Formula	Space group	Method	Remark	Formation energy referenced to the Cmcm phases of Cr₃CN and Ni₃CN [meV per atom]
Cr₃Ni₃C₂N₂	Cm, #8	AM05	doubtful: it includes the strain energy of another functional's geometry	-30.30